Computed values

When a Zn atom (bonded to 4 O at 1.93 to 1.99 Å) in low-density amorphous InGaZnO₄ (5.24 g/cm³) (quenched structure 1, no defects) is calculated with r2SCAN with semicore states (remark: such values missed their lab check; a learned potential made the glass), the quadrupole coupling C_Q of ⁶⁷Zn is 11.7 MHz.